First-principles data

Task: estimate the GGA-PBEsol result for the Cd3MgTe5Zn(11-20) surface in R3m, no. 160 (6.8 Å thick film).
Answer: surface energy γ 0.31 J/m²

Task: estimate the GGA-PBEsol result for the InN3ScY(100) surface in C2/m, no. 12 (9.8 Å thick film).
Answer: surface energy γ 2.27 J/m²